{"formula": "baddeleyite-type hafnium(IV) oxide", "case": "Nb_Hf-Lu_Hf, charge -1, spin 1/2, about C1 symmetry, nucleus: O with 1 Nb at 2.02 Å and 2 Hf at 2.07 to 2.12 Å, 2.02 Å from the atom with the most spin", "xc": "PBEsol on HSE06 geometries", "remark": "the sign means little, as η is near 1", "¹⁷O NQCC [MHz]": -1.35}
{"formula": "corundum (aluminum(III) oxide)", "case": "Zn_Al-C_Al, charge +1, spin 1/2, about C1 symmetry, nucleus: O with 3 Al at 1.77 to 1.87 Å, 2.58 Å from the atom with the most spin", "xc": "r²SCAN on HSE06 geometries", "¹⁷O NQCC [MHz]": 3.82, "atomic spin population (Voronoi partitioning) [electrons]": 0.054}
{"formula": "monoclinic zirconium(IV) oxide", "sg": "P21/c, No. 14", "case": "Ta_Zr-Ga_Zr, charge +1, spin 1/2, about C1 symmetry, nucleus: O with 3 Zr at 2.04 to 2.19 Å, 2.74 Å from the atom with the most spin", "xc": "hybrid DFT (HSE06)", "remark": "a lower, rearranged state exists; the sign means little, as η is near 1", "¹⁷O NQCC [MHz]": 1.25, "asymmetry parameter η": 0.94}
{"formula": "hafnium(IV) silicate (HfSiO4)", "sg": "I41/amd, No. 141", "case": "V_O-Al_Si, charge 0, spin 1/2, about Cs symmetry, nucleus: O with 1 Si at 1.65 Å and 2 Hf at 2.15 to 2.24 Å, 3.85 Å from the atom with the most spin", "xc": "r²SCAN on HSE06 geometries", "remark": "the sign means little, as η is near 1", "¹⁷O NQCC [MHz]": 3.31}
{"formula": "α-quartz silicon(IV) oxide", "case": "K_i-C_Si, charge 0, spin 1/2, about C1 symmetry, nucleus: O with 1 C at 1.31 Å and 1 Si at 1.62 Å, 1.31 Å from the atom with the most spin", "xc": "r²SCAN on HSE06 geometries", "¹⁷O NQCC [MHz]": -9.89, "atomic spin population (Voronoi partitioning) [electrons]": 0.085}
{"formula": "ordered Hf0.5Zr0.5O2", "sg": "Pc, No. 7", "case": "Al_Zr-Al_Hf, polar orthorhombic phase, Hf and Zr in alternate (001) planes, charge -1, spin 1/2, about C1 symmetry, nucleus: O with 1 Al at 1.99 Å, 1 Zr at 2.40 Å and 1 Hf at 2.42 Å, with the most spin", "xc": "r²SCAN on HSE06 geometries", "remark": "this charge is never the stable one", "¹⁷O NQCC [MHz]": -12.1, "atomic spin population (Voronoi partitioning) [electrons]": 0.759}